PtAu5Zn2 (R-3m), far pair by r²SCAN+SOC => density of states within about 0.4 eV of the Fermi energy 0.342 states/eV per atom
FeNiGe (No. 189) by DFT-PBEsol => density of states within about 0.4 eV of the Fermi energy 0.854 states/eV per atom, spin polarization near E_F -67.47 %, largest on-site spin moment 2.172 μ_B
ordered Ta₀.₅Nb₂.₅Te₄ (No. 6) by OFR2 => density of states within about 0.4 eV of the Fermi energy 0.451 states/eV per atom
Pd₅Sn (No. 155), neutral Sn antisite on the Pd site (Sn_{Pd}) (next to 10 Pd and 2 Sn), 24-atom host supercell by r²SCAN+rVV10 => density of states within about 0.4 eV of the Fermi energy 0.529 states/eV per atom
ScV₃B₈ (No. 191) by optB86b-vdW => density of states within about 0.4 eV of the Fermi energy 0.313 states/eV per atom
RuIn₂ (No. 123), Mg dopant on an In site (Mg_{In}), 1 of 16 replaced by r²SCAN+SOC => density of states within about 0.4 eV of the Fermi energy 0.454 states/eV per atom
RuCu₃Zn₄ (No. 123), Al dopant on a Zn site (Al_{Zn}), 1 of 16 replaced by DFT-HSE06 => density of states within about 0.4 eV of the Fermi energy 0.282 states/eV per atom
MgV₄AlC₂ (No. 187), neutral Al vacancy (Vac_{Al}), 32-atom host supercell by DFT-HSE06 => density of states within about 0.4 eV of the Fermi energy 0.458 states/eV per atom
B11 TiAg, Mg dopant on a Ti site (Mg_{Ti}), 1 of 16 replaced by r²SCAN+SOC => density of states within about 0.4 eV of the Fermi energy 0.531 states/eV per atom
Nb₄N₅ (No. 87) by DFT-HSE06 => density of states within about 0.4 eV of the Fermi energy 0.163 states/eV per atom
Ti₃VSi₈ (No. 5), Bi dopant on a Si site (Bi_{Si}) (site 5 of 6), 1 of 24 replaced by BEEF-vdW => density of states within about 0.4 eV of the Fermi energy 0.463 states/eV per atom
Mg4Pt5Al (P4/mmm), neutral Pt-on-Mg antisite (site 1 of 2), 40-atom cell by DFT-PBEsol => density of states within about 0.4 eV of the Fermi energy 0.300 states/eV per atom
CuMn₂Ge₂ (No. 51) by DFT-HSE06 => density of states within about 0.4 eV of the Fermi energy 0.354 states/eV per atom, spin polarization near E_F -20.29 %, largest on-site spin moment 3.700 μ_B
ordered Ga₁.₅Al₀.₅NSb (No. 1) by SCAN+rVV10 => density of states within about 0.4 eV of the Fermi energy 0.174 states/eV per atom
CaHf₄S₈ (No. 166), neutral Hf vacancy (V_{Hf}) (site 2 of 2), 26-atom host supercell by HISS => density of states within about 0.4 eV of the Fermi energy 0.294 states/eV per atom
Ba2SrMg (P4/mmm), Ca substituting for Mg, 1 in 8 by DFT-r2SCAN => density of states within about 0.4 eV of the Fermi energy 1.226 states/eV per atom